DFT results

- Ba2CN2BrI (space group Cm), at 3 GPa: r²SCAN lowest zone-center optical phonon frequency (negative if imaginary) 61.27 1/cm, average high-frequency dielectric constant 3.539, zero-frequency electronic refractive index (directional average) 1.881
- Rb3NaI8 (space group Cm): GGA-PBEsol volume per atom 46.7 Å³ per atom
- yuanjiangite (AuSn), (0001)-plane biaxial strain: -2.4%: PBEsol+SOC near-Fermi-level density of states (DOS, window half-width ≈ 0.2 eV) 0.354 states/eV per atom, mean magnitude of the group velocity on the Fermi surface 10.88 10⁵ m/s
- SrCuGe (space group P-6m2): r2SCAN+SOC near-Fermi-level density of states (DOS, window half-width ≈ 0.2 eV) 0.564 states/eV per atom, mean magnitude of the group velocity on the Fermi surface 5.121 10⁵ m/s
- WTeCl4 (space group P-1): PET-OMAD-S+D3(BJ) (machine-learned potential) B0 19 GPa
- La2TeS (space group R3m): PET-MAD-S 1.6 (machine-learned potential) lowest zone-center optical phonon frequency (negative if imaginary) 98.74 1/cm
- ZrTiN2 (space group P-6m2): r²SCAN lattice parameter along the a axis 3.066 Å, c lattice constant 5.300 Å, calculated density 6.432 g/cm^3, nearest-neighbor distance averaged over all atoms 2.192 Å, minimum distance from Ti to any other atom 2.172 Å
- Ga7P3As3Sb (space group R3m), +2.4% uniaxial strain along [0001]: MACE-MPA-0 (machine-learned potential) strain energy 4.624 meV per atom, uniaxial stress (+ tensile, − compressive) 2.645 GPa
- KIn2TaSe4 (space group I-42m): N12 directionally averaged hole effective mass (harmonic mean) 0.503 m_0, VRH shear modulus G 8.06 GPa, Hill-averaged Young's modulus 21.02 GPa, single-crystal elastic constant C11 50.20 GPa, single-crystal elastic constant C12 7.52 GPa, single-crystal elastic constant C13 7.06 GPa
- SiGe7 (space group P-4m2): HSE12 (remark: without LO-TO splitting) maximum zone-center phonon frequency (no LO-TO splitting) 410 1/cm
- La3CaAu (space group Pm-3m): r²SCAN volume per atom 41.8 Å³ per atom
- BiCuSeO (space group P4/nmm), (001)-plane biaxial strain: +1.5%: PET-OMAD-S (machine-learned potential) strain energy 3.088 meV per atom, mean biaxial stress (tension positive) 1.855 GPa